First-principles data

Y3PtAl3Ge2 (space group P-62m, #189); r2SCAN; formation energy -1.00 eV/atom
Pd2Ni3 (space group Pm, #6); HSE06; computed band gap 0.00 eV
In12C2PN3 (space group P1, #1); HSE06 (remark: doubtful: it includes the strain energy of another functional's geometry); formation energy 0.46 eV/atom
Sc3RuCoAl3Ga (space group P-6, #174); r2SCAN+rVV10 (remark: doubtful: it includes the strain energy of another functional's geometry); mixing energy relative to Sc3RuCoGa4 and Sc3RuCoAl4 in the P-6 structure -39.77 meV atom⁻¹